Computed values

Formula	Symmetry	Case	Method	Result	observed
Mg2AlNbO6	Fm-3m	-	DFT-PBEsol	enthalpy of formation -2.5 eV per atom	-
PdCu4Sb	F-43m	strained +2.25% in shear between [001] and [110]	r2SCAN+SOC	DOS near EF (about ±0.2 eV) 0.388 states/eV per atom; energy difference ΔE with respect to the unstrained lattice 0.971 meV per atom; τ 1.017 GPa	-
PtSnS	Pca21	-	DFT-r2SCAN	enthalpy of formation -0.7 eV per atom	-
gamma-Nb4N3	I4/mmm	-	GAM	DOS near EF (about ±0.2 eV) 0.421 states/eV per atom	-
CuAl5	I4/mcm	-	DFT-r2SCAN	average volume per atom 16 Å³ per atom	-
CoIr3Pt8	C2/m	-	HISS	magnetic moment per atom 0.9 μ_B/atom	-
Ba2SeH2	P-3m1	-	DFT-PBEsol	average electron effective mass 0.63 m_0	-
Ti3W3Ge2Si	P-62m	-	PBEsol+DMFT	largest persistent d-electron local moment in the paramagnet 0.113 μ_B; max. instantaneous d moment 1.585 μ_B; quasiparticle mass enhancement 1.055	-
VSnS2Se2	P-3m1	(0001)-plane biaxial strain: +2%, cell clamped out of plane	rVV10	calculated band gap 0.0 eV	-
Nb3C	Cmcm	-	DFT-r2SCAN	average volume per atom 14 Å³ per atom	-
InGaP2	P3m1	at 0.5 GPa	LAK	calculated band gap 1.5 eV	Ga0.5In0.5P (alloy, F-43m) at ambient pressure: band gap 1.9 eV (298 K, direct, random alloy (disordered Ga/In))
Ga4B2As3Sb3	P3m1	(0001)-plane biaxial strain: +1.5%, cell clamped out of plane	DFT-r2SCAN	energy difference ΔE with respect to the unstrained lattice 4.758 meV per atom; average in-plane stress (tensile positive) 2.188 GPa	-